Computed values

Crystal	Symmetry	Theory	CdTe–CdS mixing energy (F-43m endmembers as reference) [meV per atom]
Cd2TeS	P-4m2	PBEsol+D3	36.07